| crystal | case | method | remark | result |
|---|---|---|---|---|
| amorphous InGaZnO4 of low density (5.53 g/cm³) | O atom (bonded to 1 In, 1 Ga and 1 Zn at 1.81 to 2.08 Å), defect-free, quenched sample 6 | HSE06 on r2SCAN geometries | such values missed their lab check; a learned potential made the glass | ¹⁷O quadrupole coupling constant (C_Q) 4.17 MHz |
| amorphous oxide with a metal composition of In:Ga:Zn = 5:1:6 | O atom (bonded to 1 In, 1 Ga and 2 Zn; 2.98 Å from the defect) at an O vacancy holding one H (charge +1; as H on metal; the missing O was bonded to 1 In, 1 Ga and 2 Zn; nearest metals Zn at 1.9 Å, In at 2.0 Å, Ga at 2.9 Å, Zn at 3.5 Å and Zn at 3.6 Å) | r2SCAN meta-GGA | not checked against measurements; a learned potential made the glass; includes a lasting rearrangement of the glass; without the cell's charged background, about 0.2 eV higher per unit of positive charge; with the core hole its sign may differ | initial-state chemical shift of the O 1s binding energy from its mean in the defect-free film 0.11 eV; O 1s binding energy shift without final-state effects, relative to the same atom in the absence of the defect 0.03 eV |